Calculated properties

## BaCaPd intermetallic in Pmma, #51
r2SCAN+rVV10 results
mean Ba Bader volume: 47.5 Å^3
mean Ca Bader volume: 16.7 Å^3
mean Pd Bader volume: 33.5 Å^3

## magnesium cobalt indium boride Mg2Co5InB2 in P4/mbm, #127
r2SCAN results
shear modulus of elasticity: 81.2 GPa
E-modulus: 205 GPa
Poisson's ratio: 0.26
D_calc: 6.92 g/cm³
inverse volume compressibility: 143 GPa
universal anisotropy index A^U: 0.53

## Y3Mg3AuAl2 intermetallic in P-62m, #189
r2SCAN results
nearest-neighbour bond length d(Mg–Au): 2.83 angstrom
nearest-neighbour bond length d(Mg–Al): 2.88 angstrom
nearest-neighbour bond length d(Y–Au): 3.07 angstrom

## silver lead cadmium chloride Ag2PbCdCl6 in R-3, #148
r2SCAN+rVV10 results
m*_DOS (electrons): 0.69 m₀
CB effective density of states at 300 K: 1.4e+19 per cm³
splitting between the lowest and second-lowest conduction bands: 0.89 eV
effective mass of holes: 4.4 m₀
m_dh*: 14 m₀
N_v at 300 K: 1.3e+21 per cm³

## La2PtCu3Ga4 intermetallic in P-4m2, #115
r2SCAN results
volume: 19 Å³ per atom

## NbMnAu2 intermetallic in P4/mmm, #123
r2SCAN results
average Bader charge of Nb: 1.01 e
average Bader charge of Mn: 0.85 e
average Bader charge of Au: -0.93 e

## MnAl2I8 in C2/m
r2SCAN+U+rVV10 results
mean Mn spin magnetic moment including the spin polarization it induces: 5 μ_B

## LaNb2Ga2 intermetallic in I4/mmm, #139
r2SCAN results
theoretical band gap: 0.0 eV

## UTa2OS6Cl6 in P-1, #2
r2SCAN+rVV10 shifted to the HSE06 gap results
n(589 nm) at 28° from the b axis: 2.07
principal refractive index at 589 nm (30° from a): 2.12
refractive index (589 nm, 40° from c): 2.14

## Ba5Al6 intermetallic in P-6m2, #187
r2SCAN results
saturation magnetization: 0.029 T
P(E_F): -14 %

## V3Ru3Pt2 in Pmmm
r2SCAN results
B_0: 255 GPa

## CsUNpO6 in Imma
r2SCAN results
theoretical band gap: 0.7 eV

## YNiCuSn2 intermetallic in I-4m2, #119
r2SCAN results
L* value: 73
color coordinate a*: -2
b* value: -1
C*: 3

## C10H8N2O2S in P-1, #2
HSE06 results
theoretical band gap: 3.7 eV

## Sc6BiAs2P3 in C2/m, #12
r2SCAN results
Sc 3d projected DOS at the Fermi level (states/eV per Sc atom): 0.18
Bi 6s projected DOS at the Fermi level (states/eV per Bi atom): 0.001
Bi 6p projected DOS at the Fermi level (states/eV per Bi atom): 0.20
As 4s projected DOS at the Fermi level (states/eV per As atom): 0.001
As 4p projected DOS at the Fermi level (states/eV per As atom): 0.085
P 3p projected DOS at the Fermi level (states/eV per P atom): 0.065

## lithium lead scandium oxide LiPbScO4 in Imma, #74
r2SCAN results
m_e*[010]: 0.34 m₀
electron effective mass along c: 0.35 m₀
effective electron mass in the a direction: 0.40 m₀

## Ce2PO2 in P-3m1
r2SCAN results
imaginary part of the interband dielectric function at 3 eV: 4.3
imaginary part of the interband dielectric function at 5 eV: 4.7

## C12H11N3O3 in P-1
HSE06 results
theoretical band gap: 2.8 eV

## nickel niobium oxide NiNb2O6 in C2/m, #12
r2SCAN+U results
elastic constant C44: 70.1 GPa
elastic constant C55: 115 GPa
elastic constant C66: 64.9 GPa
elastic constant C15: 22.9 GPa
elastic constant C25: 50.2 GPa
elastic constant C35: 31.3 GPa

## La2Ni2Ga intermetallic in P4/mbm, #127
r2SCAN results
plasma frequency: 3.69 eV
r.m.s. Fermi speed: 3.96 ×10⁵ m/s
ρ_0 × λ: 15.3 ×10⁻¹⁶ Ω m²
ω_p,min: 3.38 eV
maximum Drude plasma frequency: 4.24 eV
product of resistivity and electron mean free path along the most favourable axis: 12.1 ×10⁻¹⁶ Ω m²

## La2ZnAl intermetallic in Pmm2, #25
r2SCAN results
Al 3p orbital occupancy per atom: 2.2
occupied Al 3p band center relative to the Fermi level: -1.50 eV

## Fe4CoGa2 intermetallic in R-3m, #166
r2SCAN results
remark: metallic, and in good metals electrons carry most of the heat
B/G: 2.27
compressional wave velocity: 5.32 km/s
v_t: 2.80 km/s
average speed of sound: 3.14 km/s
Θ_D: 406 K
minimum lattice thermal conductivity: 1.2 W/m·K

## calcium bismuth zinc oxide Ca2BiZnO5 in Cmc21, #36
r2SCAN results
c-axis hole effective mass: 4.8 m₀
m_h* along a: 7.1 m₀
hole effective mass along b: 18 m₀

## C18H20Au2N8 in P-1, #2
r2SCAN+rVV10 shifted to the HSE06 gap results
direct absorption onset at α = 1 μm⁻¹: 3.95 eV
theoretical onset energy in excess of the band gap E_g: 0.13 eV
direct absorption onset at α = 10 μm⁻¹: 4.49 eV
589 nm absorption coefficient due to k-conserving transitions: 0.00 per μm
ideal solar cell efficiency for a 0.5 μm thick absorber with direct absorption only: 0.1 %